## 4H-SiC (P63mc, #186), defect pair of a C-site vacancy and substitutional vanadium on the Si site, 4H polytype, charge +2, spin 1/2, on the hexagonal site of C and the quasi-cubic site of Si, about Cs symmetry, nucleus: V with 3 C at 1.93 to 2.06 Å, part of the defect and with the most spin
HSE06 hybrid DFT results
net spin on the atom (in its Voronoi cell): 1.061 electrons
net s spin on the atom (in its PAW sphere): 0.010 electrons
net p spin on the atom (in its PAW sphere): 0.001 electrons
net d spin on the atom (in its PAW sphere): 0.988 electrons

## monoclinic HfO2 (P21/c, #14), Ta-Sn pair (TaHf–SnHf), charge 0, spin 1/2, about C1 symmetry, nucleus: Sn with 7 O at 2.05 to 2.44 Å, part of the defect and with the most spin
DD-PBE0 on HSE06 geometries results
remark: this charge is never the stable one
net spin on the atom (in its Voronoi cell): 0.373 electrons